First-principles data

formula  space group  system  method  total spin magnetic moment of the cell [μB]  maximum local spin moment [μB]
SrCa5S6  C2/m  Sb substituting for S (site 1 of 2), 1 in 18  r2SCAN+D3(BJ)  1  0.459